DFT results

Q: What does r²SCAN with semicore states give for an O atom (bonded to 1 In, 1 Ga and 1 Zn at 1.94 to 2.19 Å) in low-density non-crystalline InGaZnO4 (mass density 5.53 g/cm³) (quenched sample no. 2, free of defects) (remark: such values missed their lab check; a learned potential made the glass)?
A: The ¹⁷O C_Q is -3.69 MHz.

Q: What does DFT (r2SCAN) give for an O atom (bonded to 3 In and 1 Zn; 2.86 Å from the defect) at an O vacancy (charge +2; the missing O was bonded to 3 In and 1 Zn; nearest metals Zn at 2.1 Å, In at 2.5 Å, In at 2.8 Å, In at 2.9 Å and Zn at 3.2 Å) in amorphous oxide with a metal composition of In:Ga:Zn = 5:1:3 (remark: such values missed their lab check; a learned potential made the glass; includes a lasting rearrangement of the glass)?
A: The ¹⁷O C_Q is 1.19 MHz and the η_Q is 0.66.

Q: What does LAK on r²SCAN geometries give for an O atom (bonded to 2 Ga and 2 Zn; 3.73 Å from the defect) at interstitial H (charge -1; as a hydroxyl; nearest metals Zn at 2.5 Å, Zn at 2.6 Å, Ga at 2.9 Å, In at 3.4 Å and Ga at 3.5 Å) in amorphous oxide with a metal composition of In:Ga:Zn = 1:1:2 (remark: such values missed their lab check; a learned potential made the glass; metals trap two of the electrons, and in HSE06 such forms are almost never as stable as charge +1)?
A: The ¹⁷O C_Q is -1.82 MHz.

Task: estimate the DFT (r2SCAN) result for an O atom (bonded to 2 Ga and 1 Zn; 3.45 Å from the defect) at an O vacancy (charge +2; the missing O was bonded to 1 In and 2 Zn; nearest metals In at 2.3 Å, Zn at 2.6 Å, Zn at 2.9 Å, Zn at 2.9 Å and Zn at 3.1 Å) in amorphous oxide with a metal composition of In:Ga:Zn = 1:3:6 (remark: such values missed their lab check; a learned potential made the glass).
Answer: ¹⁷O C_Q 4.70 MHz and η_Q 0.87

Q: What does HSE06 on r²SCAN geometries give for an O atom (bonded to 2 Ga and 1 Zn; 2.58 Å from the defect) at an O vacancy holding two H (charge 0; as two H on metals; the missing O was bonded to 2 In, 1 Ga and 1 Zn; nearest metals In at 1.6 Å, Ga at 1.8 Å, Zn at 2.7 Å, In at 3.3 Å and Ga at 3.8 Å) in amorphous oxide with a metal composition of In:Ga:Zn = 1:3:2 (remark: such values missed their lab check; a learned potential made the glass; the structure isn't a minimum in HSE06; includes a lasting rearrangement of the glass)?
A: The ¹⁷O C_Q is 5.07 MHz.

Task: estimate the DFT (r2SCAN) result for an O atom (bonded to 1 In, 1 Ga and 1 Zn; 3.59 Å from the defect) at an O vacancy holding two H (charge +2; as one H on metal and a hydroxyl; the missing O was bonded to 4 In; nearest metals In at 2.0 Å, In at 2.3 Å, In at 2.4 Å, In at 2.7 Å and In at 3.6 Å) in amorphous oxide with a metal composition of In:Ga:Zn = 2:1:1 (remark: such values missed their lab check; a learned potential made the glass).
Answer: ¹⁷O C_Q 5.56 MHz and η_Q 0.47

Q: What does HSE06 on r²SCAN geometries give for an O atom (bonded to 2 In and 1 Zn; 3.61 Å from the defect) at an O vacancy holding one H (charge -1; as H on metal; the missing O was bonded to 4 In; nearest metals In at 1.9 Å, In at 2.2 Å, In at 2.3 Å, In at 2.7 Å and Zn at 2.9 Å) in amorphous In-Zn oxide (In:Zn = 1:2) (remark: such values missed their lab check; a learned potential made the glass; it may ionize in a larger cell; metals trap two of the electrons, and in HSE06 such forms are almost never as stable as charge +1; the sign means little, as η is near 1)?
A: The ¹⁷O C_Q is 4.90 MHz.

Task: estimate the DFT (r2SCAN) result for an O atom (bonded to 2 In and 2 Ga; 2.62 Å from the defect) at an O vacancy holding one H (charge -1; as H on metal; the missing O was bonded to 2 In and 2 Ga; nearest metals Ga at 1.8 Å, Ga at 2.2 Å, In at 2.3 Å, In at 2.3 Å and Ga at 3.4 Å) in amorphous oxide with a metal composition of In:Ga:Zn = 4:1:1 (remark: such values missed their lab check; a learned potential made the glass; the structure isn't a minimum in HSE06; it may ionize in a larger cell; metals trap two of the electrons, and in HSE06 such forms are almost never as stable as charge +1).
Answer: ¹⁷O C_Q 2.73 MHz and η_Q 0.33

Q: What does LAK on r²SCAN geometries give for an O atom (bonded to 2 In and 1 Ga; 3.20 Å from the defect) at an O vacancy holding one H (charge +1; as H on metal; the missing O was bonded to 2 In and 1 Ga; nearest metals In at 1.8 Å, In at 2.0 Å, Ga at 2.8 Å, In at 3.6 Å and Ga at 3.7 Å) in amorphous indium gallium oxide with an atomic In:Ga ratio of 1:1 (remark: such values missed their lab check; a learned potential made the glass; includes a lasting rearrangement of the glass)?
A: The ¹⁷O C_Q is 4.90 MHz.